Relaxed structures from a DFT study of HCOOH adsorbed on Si(100)-(2×1), with one F on each dimer atom

They can include metastable forms and reference structures, such as a clean host or a free molecule. Learned potentials proposed many of the starting structures, and made any amorphous part.

A slab (CF8H18O2Si56), relaxed in r2SCAN+rVV10 with the first 32 atoms held:
85
Lattice="10.8715 0 0 0 10.8715 0 0 0 27" pbc="T T F"
H 0.805 0.805 5.004
H 6.24 0.804 5
H 1.912 1.912 5.004
H 7.35 1.914 5
H 3.523 3.523 5.004
H 8.957 3.522 5
H 4.63 4.63 5.004
H 10.068 4.632 5
H 0.804 6.24 5
H 6.241 6.241 5.004
H 7.348 7.348 5.004
H 1.914 7.35 5
H 3.522 8.957 5
H 8.959 8.959 5.004
H 4.632 10.068 5
H 10.066 10.066 5.004
Si 0 0 5.927
Si 5.436 0 5.927
Si 2.718 2.718 5.927
Si 8.154 2.718 5.927
Si 0 5.436 5.927
Si 5.436 5.436 5.927
Si 2.718 8.154 5.927
Si 8.154 8.154 5.927
Si 4.077 1.359 7.286
Si 9.513 1.359 7.286
Si 1.359 4.077 7.286
Si 6.795 4.077 7.286
Si 4.077 6.795 7.286
Si 9.513 6.795 7.286
Si 1.359 9.513 7.286
Si 6.795 9.513 7.286
Si 8.137 0.02 8.644
Si 5.46 2.697 8.643
Si 10.848 2.738 8.643
Si 8.172 5.415 8.644
Si 2.7 5.455 8.642
Si 0.018 8.136 8.643
Si 5.418 8.17 8.643
Si 2.736 10.853 8.642
Si 1.349 1.353 9.929
Si 4.085 4.08 9.928
Si 6.794 6.791 9.936
Si 9.515 9.515 9.935
Si 6.807 1.366 10.072
Si 9.501 4.069 10.072
Si 1.356 6.793 10.063
Si 4.079 9.514 10.063
Si 2.717 2.718 11.238
Si 10.857 0.012 11.273
Si 5.449 5.422 11.271
Si 8.155 8.152 11.259
Si 10.861 5.434 11.45
Si 2.717 8.154 11.448
Si 5.449 10.87 11.448
Si 8.156 2.716 11.489
Si 4.024 1.408 12.698
Si 1.409 4.02 12.703
Si 4.134 6.747 12.713
Si 9.453 6.842 12.73
Si 6.857 9.462 12.729
Si 1.304 9.562 12.715
Si 9.567 1.313 12.775
Si 6.745 4.123 12.77
Si 2.233 0.49 13.907
Si 0.54 2.208 13.921
Si 4.89 3.23 13.896
Si 3.201 4.947 13.9
Si 7.643 5.949 13.948
Si 5.933 7.659 13.924
Si 10.378 8.644 13.926
Si 8.668 10.354 13.944
O 8.176 2.709 14.98
F 2.632 0.113 15.415
F 2.821 5.315 15.415
F 5.535 8.049 15.429
F 10.772 8.253 15.431
F 0.288 2.598 15.461
F 5.132 2.839 15.457
F 8.013 5.628 15.478
F 8.29 10.671 15.473
C 8.316 2.704 16.19
H 6.487 2.746 16.585
H 9.29 2.682 16.684
O 7.336 2.722 17.066

A slab (CF8H18O2Si56), relaxed in r2SCAN+rVV10 with the first 32 atoms held:
85
Lattice="10.8715 0 0 0 10.8715 0 0 0 27" pbc="T T F"
H 0.805 0.805 5.004
H 6.24 0.804 5
H 1.912 1.912 5.004
H 7.35 1.914 5
H 3.523 3.523 5.004
H 8.957 3.522 5
H 4.63 4.63 5.004
H 10.068 4.632 5
H 0.804 6.24 5
H 6.241 6.241 5.004
H 7.348 7.348 5.004
H 1.914 7.35 5
H 3.522 8.957 5
H 8.959 8.959 5.004
H 4.632 10.068 5
H 10.066 10.066 5.004
Si 0 0 5.927
Si 5.436 0 5.927
Si 2.718 2.718 5.927
Si 8.154 2.718 5.927
Si 0 5.436 5.927
Si 5.436 5.436 5.927
Si 2.718 8.154 5.927
Si 8.154 8.154 5.927
Si 4.077 1.359 7.286
Si 9.513 1.359 7.286
Si 1.359 4.077 7.286
Si 6.795 4.077 7.286
Si 4.077 6.795 7.286
Si 9.513 6.795 7.286
Si 1.359 9.513 7.286
Si 6.795 9.513 7.286
Si 8.13 0.021 8.642
Si 5.451 2.699 8.644
Si 10.858 2.737 8.643
Si 8.178 5.415 8.642
Si 2.699 5.451 8.644
Si 0.02 8.13 8.642
Si 5.415 8.178 8.641
Si 2.737 10.856 8.644
Si 1.365 1.365 9.94
Si 4.071 4.07 9.939
Si 6.798 6.798 9.92
Si 9.51 9.511 9.922
Si 6.786 1.358 10.069
Si 9.521 4.077 10.068
Si 1.359 6.788 10.068
Si 4.077 9.519 10.069
Si 5.44 5.44 11.241
Si 10.869 10.867 11.245
Si 2.719 2.716 11.292
Si 8.153 8.154 11.254
Si 8.155 2.716 11.444
Si 2.715 8.156 11.448
Si 5.424 0.01 11.474
Si 0.011 5.426 11.472
Si 9.562 1.298 12.707
Si 6.749 4.139 12.701
Si 4.135 6.744 12.704
Si 9.461 6.851 12.722
Si 6.847 9.458 12.723
Si 1.305 9.573 12.711
Si 4.018 1.415 12.778
Si 1.413 4.015 12.774
Si 0.476 2.191 13.947
Si 4.965 3.241 13.935
Si 3.249 4.944 13.929
Si 7.652 5.939 13.915
Si 5.938 7.646 13.915
Si 10.374 8.66 13.914
Si 8.658 10.367 13.917
Si 2.195 0.488 13.964
F 10.831 2.558 15.424
F 5.469 2.91 15.426
F 2.92 5.483 15.431
F 8.029 5.548 15.425
F 5.543 8.019 15.426
F 10.764 8.274 15.423
F 2.537 10.801 15.432
F 8.277 10.756 15.427
O 2.722 2.677 15.652
C 2.764 2.659 16.868
H 2.928 4.507 17.032
H 2.7 1.74 17.458
O 2.891 3.727 17.62

A slab (CF8H18O2Si56), relaxed in r2SCAN+rVV10 with the first 32 atoms held:
85
Lattice="10.8715 0 0 0 10.8715 0 0 0 27" pbc="T T F"
H 0.805 0.805 5.004
H 6.24 0.804 5
H 1.912 1.912 5.004
H 7.35 1.914 5
H 3.523 3.523 5.004
H 8.957 3.522 5
H 4.63 4.63 5.004
H 10.068 4.632 5
H 0.804 6.24 5
H 6.241 6.241 5.004
H 7.348 7.348 5.004
H 1.914 7.35 5
H 3.522 8.957 5
H 8.959 8.959 5.004
H 4.632 10.068 5
H 10.066 10.066 5.004
Si 0 0 5.927
Si 5.436 0 5.927
Si 2.718 2.718 5.927
Si 8.154 2.718 5.927
Si 0 5.436 5.927
Si 5.436 5.436 5.927
Si 2.718 8.154 5.927
Si 8.154 8.154 5.927
Si 4.077 1.359 7.286
Si 9.513 1.359 7.286
Si 1.359 4.077 7.286
Si 6.795 4.077 7.286
Si 4.077 6.795 7.286
Si 9.513 6.795 7.286
Si 1.359 9.513 7.286
Si 6.795 9.513 7.286
Si 8.133 0.025 8.642
Si 5.455 2.704 8.643
Si 10.848 2.738 8.642
Si 8.169 5.417 8.644
Si 2.703 5.455 8.644
Si 0.025 8.133 8.641
Si 5.417 8.169 8.643
Si 2.738 10.847 8.642
Si 1.357 1.357 9.922
Si 4.082 4.083 9.94
Si 6.788 6.789 9.939
Si 9.516 9.516 9.92
Si 6.795 1.368 10.068
Si 9.506 4.077 10.068
Si 1.366 6.795 10.069
Si 4.076 9.504 10.069
Si 2.713 2.715 11.244
Si 8.158 8.158 11.241
Si 0 0 11.254
Si 5.434 5.438 11.292
Si 5.435 0.001 11.444
Si 0.003 5.433 11.448
Si 8.144 2.729 11.472
Si 2.728 8.142 11.475
Si 9.568 1.307 12.721
Si 4.015 1.408 12.706
Si 1.419 4.023 12.711
Si 9.461 6.853 12.705
Si 6.857 9.466 12.702
Si 1.304 9.565 12.724
Si 6.733 4.131 12.773
Si 4.133 6.735 12.779
Si 2.213 0.505 13.917
Si 0.505 2.22 13.913
Si 4.909 3.193 13.945
Si 7.662 5.966 13.929
Si 5.959 7.682 13.938
Si 10.364 8.656 13.915
Si 8.657 10.37 13.915
Si 3.205 4.912 13.963
F 2.603 0.126 15.427
F 0.119 2.611 15.423
F 5.277 2.677 15.422
F 2.65 5.25 15.433
F 8.205 5.632 15.429
F 5.627 8.187 15.427
F 10.737 8.261 15.427
F 8.266 10.748 15.425
O 5.398 5.438 15.654
C 5.387 5.421 16.87
H 7.236 5.584 17.034
H 4.471 5.323 17.462
O 6.458 5.516 17.623

A slab (CF8H18O2Si56), relaxed in r2SCAN+rVV10 with the first 32 atoms held:
85
Lattice="10.8715 0 0 0 10.8715 0 0 0 27" pbc="T T F"
H 0.805 0.805 5.004
H 6.24 0.804 5
H 1.912 1.912 5.004
H 7.35 1.914 5
H 3.523 3.523 5.004
H 8.957 3.522 5
H 4.63 4.63 5.004
H 10.068 4.632 5
H 0.804 6.24 5
H 6.241 6.241 5.004
H 7.348 7.348 5.004
H 1.914 7.35 5
H 3.522 8.957 5
H 8.959 8.959 5.004
H 4.632 10.068 5
H 10.066 10.066 5.004
Si 0 0 5.927
Si 5.436 0 5.927
Si 2.718 2.718 5.927
Si 8.154 2.718 5.927
Si 0 5.436 5.927
Si 5.436 5.436 5.927
Si 2.718 8.154 5.927
Si 8.154 8.154 5.927
Si 4.077 1.359 7.286
Si 9.513 1.359 7.286
Si 1.359 4.077 7.286
Si 6.795 4.077 7.286
Si 4.077 6.795 7.286
Si 9.513 6.795 7.286
Si 1.359 9.513 7.286
Si 6.795 9.513 7.286
Si 8.136 0.02 8.642
Si 5.455 2.7 8.642
Si 10.852 2.739 8.644
Si 8.175 5.416 8.644
Si 2.698 5.454 8.643
Si 0.019 8.134 8.643
Si 5.418 8.172 8.642
Si 2.736 10.854 8.642
Si 1.36 1.362 9.933
Si 4.075 4.074 9.931
Si 6.798 6.796 9.932
Si 9.51 9.51 9.931
Si 6.8 1.364 10.065
Si 9.518 4.083 10.071
Si 1.349 6.785 10.068
Si 4.075 9.511 10.064
Si 10.869 0.002 11.256
Si 2.71 2.727 11.265
Si 5.437 5.433 11.255
Si 8.162 8.146 11.265
Si 5.438 0.003 11.446
Si 2.711 8.146 11.446
Si 8.16 2.724 11.46
Si 10.87 5.434 11.48
Si 9.572 1.31 12.73
Si 4.027 1.412 12.713
Si 6.746 4.136 12.73
Si 4.123 6.738 12.715
Si 6.848 9.463 12.713
Si 1.302 9.559 12.715
Si 1.408 4.021 12.755
Si 9.456 6.844 12.755
Si 2.228 0.486 13.909
Si 0.522 2.191 13.936
Si 4.94 3.214 13.919
Si 3.234 4.925 13.924
Si 7.627 5.958 13.936
Si 5.922 7.664 13.909
Si 10.361 8.67 13.924
Si 8.65 10.376 13.919
O 10.793 5.357 14.946
F 2.614 0.094 15.418
F 5.315 2.829 15.432
F 5.529 8.05 15.418
F 8.264 10.751 15.432
F 0.187 2.477 15.479
F 2.91 5.307 15.457
F 7.912 5.623 15.479
F 10.742 8.346 15.457
C 0.07 5.506 16.134
H 0.784 6.22 16.566
O 10.239 4.804 17.017
H 10.494 5.058 17.913
